Simulation summary

DFT-PBE run on BaSrCrO3 [Imm2], at 3 GPa finished: magnetic moment = 0.50 Bohr magnetons per atom
SCAN run on TiPt2Pd [P4mm] (remark: doubtful) finished: magnetic moment = 0.15 Bohr magnetons per atom
DFT (LDA) run on TiV2NbO8 [Pmmm], +0.8% uniaxial strain along [100] finished: magnetic moment = 0.23 Bohr magnetons per atom
DFT-PBEsol run on La4FeCuO8 [Cmmm] finished: magnetic moment = 0.22 Bohr magnetons per atom